First-principles data

SG4 gives the (11-20) facet of rhombohedral NiAgCu4Al2 (space group R3m, #160) (slab thickness = 10.3 Å) (remark: doubtful) a near-Fermi-level density of states (DOS, window half-width ≈ 0.2 eV) of 0.406 states/eV per atom.